{"compound": "Heusler Cu2MnIn", "method": "r²SCAN", "largest atom-resolved magnetic moment [μ_B]": 3.98, "magnetization [T]": 0.80, "Fermi-level spin polarization magnitude [%]": 23, "energy of the lowest non-ferromagnetic order relative to the ferromagnetic state [meV per magnetic atom]": 54, "experiment": "saturation magnetisation 0.77 T (0 K)"}
{"compound": "EuCuP", "space_group": "P63/mmc", "method": "r²SCAN", "cell volume per atom [Å³ per atom]": 19}